DFT results

CuPt (space group P4/mmm) | LAK (remark: doubtful) | DOS within ~0.4 eV of EF: 0.751 states/eV per atom
chalcopyrite ZnSiP2 (space group I-42d), (110) surface, 3.8 Å film | r2SCAN | IP: 6.1 eV